When an In atom (with a share of the trapped electrons; neighbours O at 2.06, 2.15 and 2.16 Å; nearest metal In at 2.87 Å; 3.64 Å from the defect) at an O vacancy holding one H (charge -1; as H on metal; the missing O was bonded to 2 In and 1 Zn; nearest metals In at 2.0 Å, In at 2.1 Å, Zn at 2.4 Å, Ga at 2.8 Å and Ga at 2.9 Å) in amorphous InGaZnO4 (a-InGaZnO4) is calculated with LAK on r²SCAN geometries (remark: such values missed their lab check, which had only other elements; a learned potential made the glass; metals trap two of the electrons, and in HSE06 such forms are almost never as stable as charge +1), the ¹¹⁵In quadrupolar coupling constant C_Q is -299 MHz and the asymmetry ηQ of the quadrupole coupling tensor is 0.19.
When an In atom (with a share of the trapped electrons; neighbours O at 2.11, 2.21, 2.27 and 2.27 Å; nearest metal Ga at 2.58 Å; 4.55 Å from the defect) at interstitial H (charge -1; as a hydroxyl; nearest metals Zn at 2.4 Å, Ga at 2.5 Å, In at 2.5 Å, In at 3.0 Å and Ga at 3.2 Å) in amorphous 2:2:1 indium-gallium-zinc oxide is calculated with LAK on r²SCAN geometries (remark: such values missed their lab check, which had only other elements; a learned potential made the glass; it may ionize in a larger cell; metals trap two of the electrons, and in HSE06 such forms are almost never as stable as charge +1), the ¹¹⁵In quadrupolar coupling constant C_Q is -342 MHz and the asymmetry ηQ of the quadrupole coupling tensor is 0.46.